When orthorhombic CaGe2Mn2 [No. 69] is calculated with DFT-PBEsol, the net magnetic moment μ is 0.82 μB per atom.

We ran r2SCAN+SOC on tetragonal AlEuSr2 [No. 99] and found that its net magnetic moment μ is 1.88 μB per atom.

We ran optB88-vdW on HfTi2Au9 [P-3m1] and found that its net magnetic moment μ is 0.32 μB per atom.

When cubic FeGeRhRu [No. 216] is calculated with DFT-r2SCAN, the net magnetic moment μ is 1.15 μB per atom.

When tetragonal Al3Co4Si [No. 123] is calculated with DFT-r2SCAN, the net magnetic moment μ is 0.20 μB per atom.

We ran SCAN0 on rhombohedral BaLaO6RuSr [No. 146] (ε = +3% along [11-20], all other strain components zero) (remark: not the ground state) and found that its net magnetic moment μ is 0.30 μB per atom.

We ran DFT (LDA) on rhombohedral AuNi4 [No. 166] (pressure: 8 GPa) and found that its net magnetic moment μ is 0.44 μB per atom.

We ran DFT-PBEsol on rhombohedral F6HfMn [No. 148] and found that its net magnetic moment μ is 0.62 μB per atom.

When triclinic Cr3S5SeV [No. 1] is calculated with DFT-PBEsol (remark: not the ground state), the net magnetic moment μ is 0.97 μB per atom.

When rhombohedral F6NiSn [No. 148] is calculated with vdW-DF-C09 (remark: doubtful: it relaxed to a cell whose proportions differ from the given one's by over 8%), the net magnetic moment μ is 0.25 μB per atom.

We ran DFT-PBEsol on tetragonal Co4NiSc5 [No. 123] and found that its net magnetic moment μ is 0.04 μB per atom.

Experiment gives BiFeO3 (perovskite) a saturation moment per atom of 0.01 μB (in a saturating field, 5 K, weak ferromagnetism of canted antiferromagnet, epitaxial film, SQUID magnetometry). We ran DSH on rhombohedral BFO and found that its net magnetic moment μ is 0.00 μB per atom.